[ωB97X-D3(BJ)] the gas-phase ligand exchange PtF6 + SiH(CH3)3 → PtHF5 + SiF(CH3)3: r(Pt–F) of the reacting bond in the first reactant = 1.82 Å, Pt-F Mayer BO (reacting bond, reactant 1) = 0.93, Hirshfeld charge of Pt in the first reactant = 1.05 e, Si–H bond length (reacting bond, second reactant) = 1.49 Å, BO_Mayer(Si–H) of the reacting bond in reactant 2 = 0.94, Hirshfeld charge of the silicon atom in the second reactant = 0.36 e
[PBEsol on HSE06 geometries] alpha-quartz silica (P3221), complex formed by a Zr atom occupying a Si lattice site and a N atom occupying an O lattice site (Zr_Si–N_O), charge +2, spin 1/2, about C1 symmetry, nucleus: Si with 4 O at 1.58 to 1.74 Å, 2.74 Å from the atom with the most spin: Voronoi atomic spin population ρ = 0.004 electrons
[HISS] near-interfacial Si-site C in the SiO2/4H-SiC(11-20) system, 0.9 Å into the 4H-SiC from interface 1 (remark: one site in one model; shallow levels aren't counted): equilibrium charge state for EF = E_VBM of 4H-SiC = 1 e, stable charge state at the CBM of 4H-SiC = -1 e
[r²SCAN+rVV10] initially bare tetragonal SrTiO3(001), TiO2-ended, after replacing 9.9 O per nm² by S, 1.21 nm² supercell (remark: a rebuilt layer, which a real surface needn't reach): mean net atomic charge (Bader) before modification, surface Ti that gains 1 added S neighbours = 2.32 e, mean net atomic charge (Bader) after modification, surface Ti with 1 added S neighbours = 2.25 e, mean Ti–O back-bond length before modification, for back bonds that stay intact, surface Ti bonded to 1 of the added S = 1.961 Å, mean interatomic distance along intact Ti–O back bonds in the modified surface, for surface Ti binding 1 added S = 1.970 Å
[r²SCAN on HSE06 geometries] α-Al2O3 (R-3c), Si on Al's site next to Zn on Al's site, charge +1, spin 1/2, about C1 symmetry, nucleus: O with 3 Al at 1.87 to 1.95 Å and 1 Zn at 1.92 Å, 3.91 Å from the atom with the most spin: nuclear quadrupole coupling constant of ¹⁷O = -4.05 MHz, Voronoi atomic spin population ρ = 0.162 electrons
[HSE06] aluminum nitride, complex formed by the H interstitial and a Be atom occupying an Al lattice site (H_i–Be_Al), charge -1, spin 1/2, about Cs symmetry, nucleus: Al with 4 N at 1.87 to 1.90 Å, 4.0 Å from the atom with the most spin (remark: this charge is never the stable one; the isotropic part lacks core polarization): principal ²⁷Al hyperfine coupling of smallest magnitude = 21.3 MHz, ²⁷Al principal hyperfine constant Aii (middle in magnitude) = 21.4 MHz, largest-magnitude principal value of the ²⁷Al hyperfine tensor = 28.4 MHz
[r²SCAN on HSE06 geometries] 4H-silicon carbide (P63mc), complex formed by the F interstitial and a Cl atom occupying a C lattice site (F_i–Cl_C), 4H structure, defect charge -1, electron spin 1/2, hexagonal carbon lattice position, roughly C1 symmetry: total spin population on the C atoms = 0.29 electrons, total spin population on the Cl atoms = 0.02 electrons, total spin population on the F atoms = 0.00 electrons, total spin population on the Si atoms = 0.68 electrons
[rev-vdW-DF2] Na adatom on θ-TaN(0001) with 1 ML NH at the next N sites (remark: an idealized termination): minimum adatom–H distance in the ground-state adsorption geometry = 2.27 Å, height above the topmost atom of the clean surface at the most stable adsorption site = 0.56 Å, Bader charge at the most stable site = 0.83 e, magnitude of the Hirshfeld atomic spin population N↑ − N↓ of the adatom at the minimum-energy site = 0.00 Bohr magnetons
[finite-field PBEsol] amorphous HfO2 with 6.7 OH per nm², those unreacted O-H bonds that were held in place (4 per cell) around the step O-H* + HfCl4 → O-HfCl3* + HCl, 1.2 nm² cell (remark: not checked against measurements; one small patch, and a learned potential made the glass; the product may have lower forms; each bond is taken as a local mode): summed IR stretch intensity (after the step, E ⊥ surface) = 360 km/mol
[HSE06] SiO2 on Si0.75Ge0.25(001) strained to the silicon lattice, Si dangling bond (backed by two Si and one Ge, a model of the Pb1 centre) with added O near the interface, depth in Si0.75Ge0.25 = 1.0 Å, relative to interface 1 (remark: one site in one model; the passivant also bonds to other atoms): net spin magnetic moment in charge state -1 = 0.00 Bohr magnetons, closest-neighbor bond length of the O atom, to Si, charge state -1 = 1.629 Å, intrinsic atomic orbital (IAO) partial charge of O in charge state -1 = -0.89 e
[CCSD(T)//ωB97X-D3(BJ)] formation of CoH(CH3O)(CO)3 from Co(CO)3 and CH3OH by gas-phase oxidative addition (remark: the same calculation in ωB97M-V missed its lab check on transition metals' reaction enthalpies; a large T1 diagnostic; the path may end in a higher isomer of the product): reaction enthalpy ΔHr (298 K) = 6.9 kJ mol⁻¹
[r2SCAN] Al diffusion along the Σ3 (112)[1-10] symmetric tilt grain boundary in fcc Cu (remark: this method missed its lab check): relative energy of substitutional Al, referenced to the most stable Al state there = 0.00 eV, E(Al_Cu + V_Cu pair) − E(most stable Al state there) = 0.82 eV, ΔE_int for Al (interstitial or interstitialcy, relative to the most stable Al state there) = 1.26 eV
[optB88-vdW//rev-vdW-DF2] Rh(cyclo[CCH2CH2CHCHCH2CH2CH])(EtCp) adsorbed on Rh(100) (remark: the same calculation in rev-vdW-DF2 missed its lab check; an adsorbate's ring lies on the surface, and has nearly left its metal; some starts fell apart, so it may be short-lived): formation energy w.r.t. Rh(s) + CH4(g) + H2(g) = 11.48 eV
[r²SCAN+rVV10] PH3 adsorbed on Ge(110), with one H on each top Ge atom, coverage 0.74 per nm², intact: energy cost of deforming the surface to its adsorbed geometry = 0.00 eV, distortion energy of the adsorbate, E_dist,ads = 0.00 eV, interaction energy of adsorbate and substrate frozen in their adsorbed geometries = -0.15 eV, dispersion component of the adsorption energy from the nonlocal correlation functional = -0.10 eV, ΔZPE_ads = 0.02 eV, maximum harmonic frequency of the adsorbate = 2401 cm^-1
[r²SCAN with half a core hole] amorphous GaZnO_x (Ga/Zn = 1/1), O atom (neighbours Ga at 1.82 Å (which has 4 O), Ga at 1.93 Å (5 O), Zn at 2.01 Å (4 O); 1.91 Å from the defect) at an O vacancy (charge +2; the missing O was bonded to 2 Ga and 1 Zn; nearest metals Zn at 2.1 Å, Ga at 2.1 Å, Ga at 2.5 Å, Ga at 3.1 Å and Ga at 3.7 Å), broadening width 1 eV, energies corrected to reproduce the experimental peak in ZnO (remark: such values missed their lab check; a learned potential made the glass; includes a lasting rearrangement of the glass): onset energy of the oxygen K-edge NEXAFS spectrum at the 0.25 Mb level = 532.26 eV, normalized first moment of the O K-edge XAS spectrum over 528–548 eV = 538.96 eV, E_peak (O K-edge XAS, peak 1 of 3) = 536.4 eV, photon energy of O K-edge absorption peak 2 of 3 = 539.6 eV, O K-edge absorption peak energy (3rd of 3 peaks) = 541.9 eV
[harmonic transition-state theory on r²SCAN+rVV10//rev-vdW-DF2] dissociation of HfF2* into HfF* and F* on the Si-terminated HfSi(210) surface (lattice parameters b < c < a) (remark: the same calculation in rev-vdW-DF2 missed its lab check on barriers; the barrier may be too low, as DFT didn't follow the whole path): 200 °C forward rate constant, log10(k/s⁻¹) = -5.8, 300 °C forward rate constant, log10(k/s⁻¹) = -2.4, 400 °C forward rate constant, log10(k/s⁻¹) = 0.0, log10(k_rev/s⁻¹) at 300 °C, per site at unit coverages = 6.4